Calculated properties

According to r2SCAN+rVV10, the reaction O-H* + GeCl4 + NH3 → O-GeCl3* + NH3·HCl (first ligand exchange) on α-cristobalite SiO2(101) with a single-silanol density of 4.9 nm⁻² (simulation cell of area 1.63 nm²) has a ΔZPE (adsorbed reactants → transition state) of -0.03 eV, a ZPE contribution to the barrier height measured from the separated reactants of 0.07 eV and a zero-point correction to the co-adsorption energy of both molecules before reaction of 0.10 eV.